First-principles data

When wurtzite cadmium selenide (P63mc, #186) (-0.75% biaxial strain in the (0001) plane) is calculated with PBEsol, the unit cell dimension a is 4.263 angstrom, the cell length c is 7.061 angstrom, the calculated density is 5.719 g cm⁻³, the ⟨dNN⟩ is 2.621 angstrom, the shortest Cd–neighbor distance in the first coordination shell is 2.621 angstrom and the longest Cd bond length in the first coordination shell is 2.630 angstrom. In the lab, unstrained CdSe (cadmoselite, wurtzite type, P63mc) shows a density of 5.66 g/cm³ (X-ray density). In the lab, unstrained CdSe (wurtzite, P63mc) shows a = 4.3, c = 7.007 Å.
We ran PBE+U on NiZnV2O7 (C2, #5) and found that its unit cell dimension a is 7.687 angstrom, its b lattice parameter is 8.344 angstrom, its cell length c is 10.29 angstrom and its conventional unit cell angle β is 111.4 °.
We ran PBEsol on 24R-zinc sulphide (R3m, #160) (+2% uniaxial strain along [0001]) and found that its unit cell dimension a is 3.770 angstrom, its cell length c is 75.81 angstrom, its calculated density is 4.162 g cm⁻³, its ⟨dNN⟩ is 2.325 angstrom, its shortest S–neighbor distance in the first coordination shell is 2.325 angstrom and its longest S bond length in the first coordination shell is 2.344 angstrom. In the lab, unstrained ZnS (21R, R3m) shows a = 3.82, c = 65.52 Å (hexagonal axes). In the lab, unstrained ZnS (wurtzite, P63mc) shows a density of 4.1 g/cm³ (300 K).
We ran PBEsol on LiNbO3 (LN) (P21/c, #14) (+1% uniaxial strain along [010]) and found that its unit cell dimension a is 6.156 angstrom, its b lattice parameter is 8.269 angstrom, its cell length c is 9.395 angstrom, its calculated density is 4.106 g cm⁻³, its ⟨dNN⟩ is 1.904 angstrom and its shortest Li–neighbor distance in the first coordination shell is 1.906 angstrom. In experiments on unstrained LiNbO3 (R3c), the density is 4.64 g/cm³ (298 K).
We ran PBEsol on L12 AuCu3 and found that its unit cell dimension a is 3.731 angstrom, its calculated density is 12.39 g cm⁻³, its ⟨dNN⟩ is 2.638 angstrom, its shortest Cu–neighbor distance in the first coordination shell is 2.638 angstrom and its longest Cu bond length in the first coordination shell is 2.638 angstrom. In experiments on it, a = 3.749 Å (Cu3Au I, single crystal, 298 K, X-ray diffraction).
When Fe3Co2 (Fmmm, #69) (+1% biaxial strain in the (100) plane) is calculated with PBEsol, the unit cell dimension a is 2.750 angstrom, the b lattice parameter is 3.987 angstrom, the cell length c is 19.97 angstrom, the calculated density is 8.658 g cm⁻³, the ⟨dNN⟩ is 2.414 angstrom and the shortest Fe–neighbor distance in the first coordination shell is 2.412 angstrom.
We ran rev-vdW-DF2 on PbZnTe2 (P-6m2, #187) and found that its unit cell dimension a is 4.347 angstrom, its cell length c is 18.38 angstrom, its calculated density is 5.827 g cm⁻³ and its ⟨dNN⟩ is 2.796 angstrom.
When Bi2Os2O7 (Fd-3m) is calculated with r2SCAN, the unit cell dimension a is 10.38 angstrom, the calculated density is 10.82 g cm⁻³ and the ⟨dNN⟩ is 2.071 angstrom.
We ran LDA on YSc3InN5 (Cm, #8) (+1.2% uniaxial strain along [010]) and found that its unit cell dimension a is 10.58 angstrom, its b lattice parameter is 3.268 angstrom, its cell length c is 7.882 angstrom, its calculated density is 5.698 g cm⁻³, its ⟨dNN⟩ is 2.209 angstrom and its shortest In–neighbor distance in the first coordination shell is 2.266 angstrom.
We ran PBEsol on Ni2GeSi (Pmn21, #31) (+1% biaxial strain in the (010) plane) and found that its unit cell dimension a is 3.390 angstrom, its b lattice parameter is 5.214 angstrom, its cell length c is 5.705 angstrom, its calculated density is 7.182 g cm⁻³, its ⟨dNN⟩ is 2.299 angstrom and its shortest Ni–neighbor distance in the first coordination shell is 2.261 angstrom.
When ZrTiSi4 (Amm2, #38) (-1.2% biaxial strain in the (001) plane) is calculated with PBEsol, the unit cell dimension a is 3.564 angstrom, the b lattice parameter is 3.550 angstrom, the cell length c is 14.14 angstrom, the calculated density is 4.666 g cm⁻³, the ⟨dNN⟩ is 2.503 angstrom and the shortest Si–neighbor distance in the first coordination shell is 2.384 angstrom.
We ran PBEsol on tetragonal PTO (+1.6% biaxial strain in the (110) plane) and found that its unit cell dimension a is 3.877 angstrom, its calculated density is 7.740 g cm⁻³, its ⟨dNN⟩ is 1.991 angstrom, its shortest O–neighbor distance in the first coordination shell is 1.753 angstrom, its longest O bond length in the first coordination shell is 1.980 angstrom and its strain along the (110) plane normal is -0.798 %. As measured, unstrained PbTiO3 (P4mm) has a density of 7.9 g/cm³ (single crystal). As measured, unstrained PbTiO3 (tetragonal, P4mm) has a = 3.897, c = 4.144 Å.
We ran rev-vdW-DF2 on NbPtP2F2 (P3m1, #156) (at 1.5 GPa) and found that its unit cell dimension a is 3.261 angstrom, its cell length c is 10.60 angstrom, its calculated density is 6.598 g cm⁻³, its ⟨dNN⟩ is 2.317 angstrom and its average distance from the Nb site to its 6 nearest neighbors is 2.364 angstrom.
We ran PBE on Cu6SbAsS8 (Pm, #6) (+2.4% biaxial strain in the (100) plane) and found that its unit cell dimension a is 6.167 angstrom, its b lattice parameter is 7.738 angstrom, its cell length c is 6.706 angstrom, its calculated density is 4.330 g cm⁻³, its ⟨dNN⟩ is 2.327 angstrom and its shortest Cu–neighbor distance in the first coordination shell is 2.311 angstrom.
We ran PBE on TiMnAl (Amm2, #38) and found that its unit cell dimension a is 8.124 angstrom, its b lattice parameter is 4.960 angstrom and its cell length c is 8.486 angstrom.
We ran PBE+D3(BJ) on α-stannous oxide (P4/nmm, #129) (-2.4% biaxial strain in the (001) plane) and found that its unit cell dimension a is 3.745 angstrom, its cell length c is 4.817 angstrom, its calculated density is 6.621 g cm⁻³, its ⟨dNN⟩ is 2.221 angstrom, its shortest O–neighbor distance in the first coordination shell is 2.221 angstrom and its longest O bond length in the first coordination shell is 2.221 angstrom. As measured, unstrained SnO (litharge type (B10), P4/nmm) has a = 3.796 Å. As measured, unstrained SnO (tetragonal, P4/nmm) has a density of 6.446 g/cm³ (273 K).
We ran PBEsol on CdSiCS (P3m1, #156) and found that its unit cell dimension a is 3.643 angstrom, its cell length c is 6.267 angstrom, its calculated density is 4.254 g cm⁻³ and its ⟨dNN⟩ is 2.012 angstrom.
When MnFe6Co (P4/mmm, #123) is calculated with PBE, the unit cell dimension a is 5.673 angstrom, the cell length c is 2.827 angstrom, the calculated density is 8.194 g cm⁻³, the ⟨dNN⟩ is 2.450 angstrom, the shortest Co–neighbor distance in the first coordination shell is 2.462 angstrom and the longest Co bond length in the first coordination shell is 2.462 angstrom.
We ran r2SCAN on TaNbO4 (P21/c) (+2.4% biaxial strain in the (100) plane) and found that its unit cell dimension a is 5.646 angstrom, its b lattice parameter is 5.063 angstrom, its cell length c is 5.864 angstrom, its calculated density is 7.744 g cm⁻³, its ⟨dNN⟩ is 2.034 angstrom and its shortest Nb–neighbor distance in the first coordination shell is 2.038 angstrom.
When SnHgSeTe (Pm, #6) (+0.8% biaxial strain in the (100) plane) is calculated with rVV10, the unit cell dimension a is 4.294 angstrom, the b lattice parameter is 4.365 angstrom, the cell length c is 12.63 angstrom, the calculated density is 7.377 g cm⁻³, the ⟨dNN⟩ is 2.946 angstrom and the shortest Te–neighbor distance in the first coordination shell is 3.028 angstrom.
We ran PBEsol on HfTiGeSi3 (C2, #5) (-1% uniaxial strain along [100]) and found that its unit cell dimension a is 4.888 angstrom, its b lattice parameter is 8.451 angstrom, its cell length c is 5.019 angstrom, its calculated density is 7.023 g cm⁻³, its ⟨dNN⟩ is 2.594 angstrom and its shortest Ge–neighbor distance in the first coordination shell is 2.589 angstrom.
We ran PBE on ScAl2BN4 (P3m1, #156) and found that its unit cell dimension a is 3.104 angstrom, its cell length c is 10.07 angstrom, its calculated density is 3.278 g cm⁻³ and its ⟨dNN⟩ is 1.800 angstrom.
We ran r2SCAN on PtNiAl3 (P3m1, #156) and found that its unit cell dimension a is 4.112 angstrom, its cell length c is 5.043 angstrom, its calculated density is 7.528 g cm⁻³, its ⟨dNN⟩ is 2.471 angstrom, its shortest Pt–neighbor distance in the first coordination shell is 2.499 angstrom and its longest Pt bond length in the first coordination shell is 2.842 angstrom.
When Sc2Ge2Te5 (P-3m1, #164) is calculated with rVV10, the unit cell dimension a is 4.235 angstrom, the cell length c is 17.25 angstrom, the calculated density is 5.413 g cm⁻³, the ⟨dNN⟩ is 2.957 angstrom, the shortest Ge–neighbor distance in the first coordination shell is 3.015 angstrom and the longest Ge bond length in the first coordination shell is 3.045 angstrom.